crystal  theory  shortest interatomic distance across the interface [Å]  interface dipole potential step ΔV [eV]
C2/c Ba2ZnO3(001) with a P63/mmc Cd(10-10) overlayer  r2SCAN+rVV10  2.20  1.66
I4/mmm La2O2Te(101) with a Fm-3m Cu(111) overlayer  r2SCAN+rVV10  2.60  2.74
Fm-3m Rb2Se(111) with a Fm-3m TiN(100) overlayer  r2SCAN+rVV10  2.94  1.64
Fm-3m Ir(100) on I4/mmm Sr2TiO4(001)  r2SCAN+rVV10  2.21  3.97